Y2Cu2O5 in Pnma, No. 62
functional: DFT-HSE06
maximum local magnetic moment: 0.70 μB
saturation magnetization: 0.00 T
energy of the lowest non-ferromagnetic order relative to the ferromagnetic state: -27 meV per magnetic atom

Ca7CuMg16F48 in C2/m, No. 12
functional: r2SCAN0
remark: the magnetic order is undecided
maximum local magnetic moment: 0.88 μB
saturation magnetization: 0.01 T

Sr8Ca7AuO16 in P-1, No. 2
functional: r2SCAN0
maximum local magnetic moment: 0.39 μB
saturation magnetization: 0.00 T
energy of the lowest non-ferromagnetic order relative to the ferromagnetic state: -1 meV per magnetic atom

Sr4La2Bi2Mg3NiTa4O24 in P-1, No. 2
functional: DFT-r2SCAN
maximum local magnetic moment: 1.66 μB
saturation magnetization: 0.00 T
energy of the lowest non-ferromagnetic order relative to the ferromagnetic state: -13 meV per magnetic atom

Mg6Cd4Ti8O9 in P-3m1
functional: DFT-r2SCAN
maximum local magnetic moment: 0.37 μB
saturation magnetization: 0.00 T
spin polarization ratio at the Fermi energy (absolute value): 0.00 %
energy of the lowest non-ferromagnetic order relative to the ferromagnetic state: -5 meV per magnetic atom

Mg4MnGe3O12 in R-3, No. 148
functional: r2SCAN+U
maximum local magnetic moment: 2.62 μB
saturation magnetization: 0.00 T
energy of the lowest non-ferromagnetic order relative to the ferromagnetic state: -2 meV per magnetic atom

PaCo3B2 in P6/mmm, No. 191
functional: DFT-r2SCAN
maximum local magnetic moment: 0.45 μB
saturation magnetization: 0.13 T
spin polarization ratio at the Fermi energy (absolute value): 29 %
energy of the lowest non-ferromagnetic order relative to the ferromagnetic state: 11 meV per magnetic atom

MnThGeO6 in P312, No. 149
functional: DFT-r2SCAN
maximum local magnetic moment: 2.50 μB
saturation magnetization: 0.00 T
energy of the lowest non-ferromagnetic order relative to the ferromagnetic state: -2.4 meV per magnetic atom

NiCo3Sn6Te6 in P1, No. 1
functional: DFT-r2SCAN
remark: the magnetic order is undecided
maximum local magnetic moment: 0.23 μB
saturation magnetization: 0.02 T
spin polarization ratio at the Fermi energy (absolute value): 23 %
energy of the lowest non-ferromagnetic order relative to the ferromagnetic state: 0.0 meV per magnetic atom

Ni2Pt2H in R-3m, No. 166
functional: DFT-r2SCAN
remark: the magnetic order is undecided
maximum local magnetic moment: 0.55 μB
saturation magnetization: 0.31 T
spin polarization ratio at the Fermi energy (absolute value): 40 %
energy of the lowest non-ferromagnetic order relative to the ferromagnetic state: 0.0 meV per magnetic atom

LiYCo12Ni8AlB6 in F-43m
functional: DFT-r2SCAN
maximum local magnetic moment: 1.60 μB
saturation magnetization: 0.75 T
spin polarization ratio at the Fermi energy (absolute value): 32 %
energy of the lowest non-ferromagnetic order relative to the ferromagnetic state: 34 meV per magnetic atom

Gd2CrSiO8 in I-4m2
functional: DFT-r2SCAN
remark: the magnetic order is undecided
maximum local magnetic moment: 6.88 μB
saturation magnetization: 0.00 T
energy of the lowest non-ferromagnetic order relative to the ferromagnetic state: -2 meV per magnetic atom

VSi2O6 in P-1, No. 2
functional: DFT-r2SCAN
remark: the magnetic order is undecided
maximum local magnetic moment: 0.76 μB
saturation magnetization: 0.11 T
energy of the lowest non-ferromagnetic order relative to the ferromagnetic state: 0.0 meV per magnetic atom

SrNd2Co2ThO8 in P4/mmm, No. 123
functional: DFT-HSE06
remark: 4f moments left out
maximum local magnetic moment: 2.50 μB
saturation magnetization: 0.00 T
energy of the lowest non-ferromagnetic order relative to the ferromagnetic state: -99 meV per magnetic atom

Ag11MnGeAs3Se16 in Cm, No. 8
functional: r2SCAN+rVV10
remark: the magnetic order is undecided
maximum local magnetic moment: 4.26 μB
saturation magnetization: 0.07 T
energy of the lowest non-ferromagnetic order relative to the ferromagnetic state: -4 meV per magnetic atom

Fe2Pt in I4/mmm
functional: DFT-r2SCAN
maximum local magnetic moment: 3.06 μB
saturation magnetization: 1.89 T
spin polarization ratio at the Fermi energy (absolute value): 73 %
energy of the lowest non-ferromagnetic order relative to the ferromagnetic state: 14 meV per magnetic atom